Calculated properties

- uncharged 180° domain wall in an NbOI2-type monolayer of NbOCl2, started between two pairs of chains, two walls per 4 cells: DFT (PBEsol) (remark: not checked against measurements; the wall may be at a saddle, and functionals differ widely) wall line energy γ_DW (negative values indicate a preference for stripes) 0.33 meV/Å, wall width (from the steepest gradient between rows) 3.8 Å, maximum polar displacement between domain walls normalized to the single-domain value 1
- polar Pca2₁ HfO2 with cation-site fractions of 3.12% Al and 3.12% Nb, fully relaxed, single Hf30AlNbO64 SQS: r2SCAN+rVV10 (remark: not checked against measurements) lattice constant a 5.230 Å, b 5.000 Å, cell length c 5.033 Å
- 5-fold site of α-AlF3(01-12), reaction Al* + 3 F* + SiI4(g) → Al vacancy + AlF2I(g) + SiFI3(g) at a top Al atom (originally bonded to 5 F), 1.92 nm² supercell: r2SCAN+rVV10 (remark: this method missed its lab check on which materials etch) overall reaction energy per removed atom 5.44 eV
- monoclinic hafnia in P21/c, no. 14, Ca_Hf–C_O complex, q = +2, 3-coordinate O site, point group C1: HSE06 at r2SCAN's lattice mean C–O distance (defect C to 2 O neighbours) 1.302 Å
- Σ21 (541)[-111] symmetric tilt grain boundary in CsCl-type RuAl: RPBE (remark: not checked against measurements) W_sep 3.02 J/m2
- SiO2 (amorphous, Si-CH3 coverage 4.1 nm⁻²), etch step (*O)3Si(CH3) + H2O(g) → (*O)3Si(OH) + CH4(g) (H2O replacing CH3), four-coordinate Si site, Si-O = 1.62/1.64/1.67 Å and Si-C = 1.85 Å in the initial state, 1.85 Å bond dissociates, 1.45 nm² periodic cell: r2SCAN+rVV10 (remark: not checked against measurements; one patch of a glass that a learned potential made; one site of one small amorphous model) E_ads of the reactant (negative if bound) -0.38 eV
- the reaction SiH3N(C(CH3)(NCH(CH3)2))(CH(CH3)2)* → iPr-amd* + SiH3* on Si-terminated CoSi2(111), iPr-amd: N,N'-diisopropylacetamidinate: r2SCAN+rVV10//rev-vdW-DF2 (remark: not checked against measurements) surface reaction energy ΔE, each adsorbate in its own cell -1.46 eV
- reaction MoCp(CO)2* → MoCp(CO)* + CO* on Mo(110): r2SCAN+rVV10//rev-vdW-DF2 (remark: the same calculation in rev-vdW-DF2 missed its lab check) activation energy (E_a) relative to the adsorbed reactant state 0.96 eV
- initially unpassivated, dimerized silicon (100) in the buckled p(2×2) structure, after adsorbing 3.4 chlorine atoms per nm², removal of one surface atom as SiCl(g), 1.18 nm² supercell: r2SCAN+rVV10 (remark: not checked against measurements; an upper bound) energy cost of removal at the easiest site found, with any ligands abstracted from the surface 5.96 eV
- Ru(0001)-p(2×2)-O (θ = 1/4, hcp sites), surface Ru atom (bonded to 9 Ru, and to Cl of the adsorbate; 1.2 Å below the adsorbate-free surface's top heavy atom; one of 2 alike) beside intact adsorbed InCl3, coverage = 0.99/nm2: r2SCAN ΔSCF on r2SCAN+rVV10 geometries (remark: its lab check passed, but had no case like this; partly dissociated, with a bond stretched by over 18%; at best metastable, as a reacted form is lower) Ru 3d5/2 core-level binding energy (CLBE, Fermi-level reference, aligned to one measured peak) 279.69 eV, Ru 3d5/2 relative binding energy (substrate line set to zero) -0.30 eV, Ru 3d5/2 CLS in the initial-state approximation, relative to the substrate peak -0.25 eV, core-hole screening contribution to the Ru 3d5/2 BE shift relative to the substrate signal -0.05 eV
- reaction Cu(hfac)2(g) + 6 Al(CH3)2Cl(g) → CuAl(s) + 2 Al(hfac)(CH3)2(g) + 3 Al(CH3)Cl2(g) + 5 CH3(g), hfac: hexafluoroacetylacetonate: rev-vdW-DF2 (remark: this method missed its lab check, putting depositions too far uphill) reaction energy (electronic) 4.16 eV, Δ_rG at 200 °C, p_i = 1 bar for every gas 2.11 eV, Δ_rG at 300 °C, p_i = 1 bar for every gas 1.76 eV, Δ_rG at 400 °C, p_i = 1 bar for every gas 1.41 eV
- bare (100) face of TiN, reaction PhSH → SH* + C6H5* (PhSH = benzenethiol), in-plane cell area 1.16 nm², pressure of the gas 10 Pa: transition-state theory on r2SCAN+rVV10 (remark: this method missed its lab check on sticking probabilities; with estimated vibrations) log10(ν / s⁻¹) of the reaction out of the adsorbed state at 250 °C 12.4, log10 of the forward rate constant from the adsorbed state (s⁻¹) at 250 °C 6.0
- low-density a-InGaZnO4 containing one V_O, ρ = 5.24 g cm⁻³, sample #4 (168 atoms), Fermi level at the CBM, relative to ½O2: HSE06 (relaxed in HSE06) (remark: a learned potential made the glass; not checked against measurements) E_f + E_m (lowest formation energy, long-range migration barrier), q = +2 4.11 eV
- initially clean W(110) with 3.5 Cl atoms added per nm², recoil ejection of Cl from the surface, Cl recoil perpendicular to and away from the surface, outermost site, 3 Cl–W surface bonds, cell area 0.85 nm², 0 K: r2SCAN+rVV10 on r2SCAN geometries (remark: the same calculation in r2SCAN missed its lab check on differences between elements' cohesive energies) ΔE for removal of neutral Cl to infinity (all atoms frozen) 4.47 eV
- CHCO + O → CCO + OH reaction with all species adsorbed on Cu(111): rev-vdW-DF2 TS C···H distance (bond cleavage) 1.34 Å, length of the forming H-O bond in the transition state 1.32 Å, magnitude of the imaginary frequency at the transition state in the rigid-slab approximation 1308 cm-1, q_ads(TS), net Bader charge -1.29 e, ZPE correction to E_a,fwd -0.12 eV
- Si replacing Al in the Mo(110) / a-Al2O3 / Mo(110) stack with 6.2 O atoms per nm² in excess, 2.9 Å from the electrode's outermost atomic layer at interface 1, bonded to 5 O, 8.9×10¹³ cm⁻²: r2SCAN meta-GGA (remark: one site in one model; includes another atom's leaving its site; includes a wider rearrangement of the stack; not checked against measurements) formation energy at the electrode's Fermi level (against Si and fcc Al) 0.56 eV
- 4H-SiC in P63mc, N on C's site next to a vacancy of C, 4H polytype, charge -1, on the C site with 4 Si at 1.89 Å and the C site with 4 Si at 1.88 to 1.90 Å, atom: N with 3 Si at 1.79 Å, part of the defect: HSE06 ΔSCF on r2SCAN geometries (remark: such values missed their lab check) ΔE_B(N 1s) relative to N_C (q = +1) -2.18 eV
- α-aluminum oxide, Cl_O–C_Al complex, charge +2, atom: O with 1 C at 1.30 Å and 2 Al at 1.97 to 2.06 Å, 1.3 Å from the defect: r2SCAN ΔSCF (remark: such values missed their lab check) ΔE_B(O 1s) relative to the perfect crystal 3.13 eV, initial-state O 1s binding-energy shift with respect to the pristine crystal 3.16 eV, screening contribution to the O 1s binding-energy shift with respect to the pristine crystal -0.03 eV
- SiCl2N(CH3)2* → SiClN(CH3)2* + Cl* on the Si-terminated tetragonal MoSi2(112) surface: RPBE//rev-vdW-DF2 activation energy (E_a) relative to the adsorbed reactant state 0.17 eV
- YAl3N4 in Cm, Si on N's site, an ordered alloy, on the 2a site with 4 Al neighbours at a mean 2.02 Å, in the growth that favours it most, with chemical potentials relative to the elements of -0.2 eV for Si and -2.3 eV for N: r2SCAN with HSE06 band edges (remark: a lower state may be missing; the host itself is unstable; the chemical potentials are unsure; an unsure finite-size correction; not checked against measurements) formation energy (charge +4, Fermi level at VBM) -4.69 eV
- aqueous cleavage of the Si-Si bond of Si(OH)3-SiH2CH3 (a cluster model of carbon-doped silicon) by OH⁻, 3 additional explicit water molecules, 1 M etchant, associative mechanism: ωB97M-V/SMD//B3LYP-D4 (remark: this method missed its lab check) relative Gibbs energy of the pre-reactive complex (25 °C, separated reactants as zero) -8.7 kJ/mol, ΔG_TS1 relative to the sum of the isolated reactants (Si–O bond making, T = 25 °C) 34.4 kJ/mol, ΔG_IM relative to the sum of the isolated reactants (adduct intermediate, T = 25 °C) 19.0 kJ/mol, ΔG‡ measured from the separated reactants at 25 °C (TS2: Si–Si scission and H transfer) 38.5 kJ/mol, Gibbs free energy of the product complex relative to the separated reactants at 25 °C -128.2 kJ/mol
- Ti-doped InGaZnO4 (R3m, 25% of In sites substituted, 3.1×10²¹ cm⁻³), crystal with separate Ga and Zn layers, neutral dopants in a periodic supercell, undoped r2SCAN lattice parameters, without SOC: TASK on r2SCAN geometries (remark: not checked against measurements; one dopant per cell can't show mixed charge states; dopant states pin the Fermi level, so the carrier count is an estimate) ratio of free-electron concentration to dopant concentration 0.06
- polar orthorhombic ZrO2 with Ge substituting for 6.25% of the cations, 0 GPa, Zr30Ge2O64 quasirandom supercell, single configuration, single domain, 1-axis on the long axis, 3-axis on the polarization vector as defined from cubic fluorite: DFT-LDA (remark: not checked against measurements) piezo coefficient d33 -3.2 pm/V, piezo coefficient d31 -2.5 pm/V, piezo coefficient d32 -3.1 pm/V, piezo coefficient d15 -3.5 pm/V, piezo coefficient d24 13.3 pm/V, effective thin-film piezoelectric constant d33,f, clamped in plane, along c -5.09 pm/V
- RhI3 adsorbed on the Al/Rh-terminated RhAl(110) surface: optB88-vdW//rev-vdW-DF2 (remark: the same calculation in rev-vdW-DF2 missed its lab check on binding energies; some starts fell apart, so it may be short-lived) Gibbs adsorption energy within the harmonic approximation at 200 °C and 10 Pa -4.60 eV, Gibbs adsorption energy within the harmonic approximation at 300 °C and 10 Pa -4.31 eV, Gibbs adsorption energy within the harmonic approximation at 400 °C and 10 Pa -4.03 eV
- O vacancy near the interface of a-HfO2 on ML WS2, a-HfO2 side, 5.2 Å from interface 1, site with 4 Hf nearest neighbors: HSE06+D3(BJ) (remark: one site in one model; one charge is only metastable; this method missed its lab check) vertical level above valence band of monolayer WS2 (charge 0 to +1) 1.06 eV, E_relax after vertical transition (0 → +1) 1.08 eV, offset ΔQ of the potential energy minima in the configuration coordinate diagram, +1/0 5.6 amu^½ Å
- gas-phase ion-pair formation e⁻ + ZnH(NHtBu) → Zn(NHtBu)⁺ + H⁻ + e⁻: ωB97M-V//ωB97X-D3(BJ) (remark: not checked against measurements) 0 K thermochemical threshold energy 10.16 eV
- wurtzite-type ZnO with magnesium substituted on 16.7% of the cation sites, (0001) film, -1% biaxial strain, one Zn40Mg8O48 SQS: r2SCAN+rVV10 (remark: not checked against measurements) thickness coupling coefficient kt² 8.0 %
- H-covered 2×2 GaN(0001) with adsorbed N adatoms, reaction H(g) + H* → H2(g) (abstraction by a radical) at a surface N adatom, 1.05 nm² supercell: r2SCAN+rVV10 TS distance between the two H atoms that become bonded 0.84 Å, TS bond length of the N–H bond that is cleaved 1.41 Å, lower bound on the imaginary frequency of the transition state 779 cm-1
- orthorhombic Hf0.5Zr0.5O2 sandwiched between W(001) electrodes, O atom (bonded to 2 Hf at 2.03 to 2.08 Å and 1 W at 2.04 Å; 2.1 Å into the orthorhombic Hf0.5Zr0.5O2 from the electrode's outer plane that the polarization points towards) in a stack: LAK ΔSCF on r2SCAN geometries (remark: atoms' shifts narrowly missed their lab check; one small model of the interface; the oxide's binding energies are probably too high) O 1s core-electron binding energy (CEBE) from the Fermi level, with one-line calibration to experiment 530.84 eV
- a single Mo adatom on bare α-MoO3(010), unreacted with the surface: HSE06+D3(BJ)//r2SCAN+rVV10 (remark: the same calculation in r2SCAN+rVV10 missed its lab check; the program warned about an electronic state) single-atom adsorption strength relative to the gas-phase atom (higher = more strongly bound) 4.66 eV
- substrate-free film of 6 cation layers cut parallel to (10-10) from a wurtzite-type ZnO crystal (P63mc), 2×1 supercell, 3 HF adsorbed on each surface per 34 Å² cell: one-shot HSE06 on r2SCAN+rVV10 orbitals and geometries (remark: not checked against measurements; sensitive to the arrangement of H) ionisation energy minus that of the adsorbate-free film (taken from the bulk valence band edge, mean of both sides) 0.15 eV
- gaseous CoCl2(SMe2)⁺, quintet, cation of: dichloro(dimethyl sulfide)cobalt: B2GP-PLYP-D3(BJ)//ωB97X-D3(BJ) (remark: the triplet is spin-contaminated, so the true gap may differ much; a ground state's spin is unsure) electronic energy of the triplet state with respect to the quintet state 0.39 eV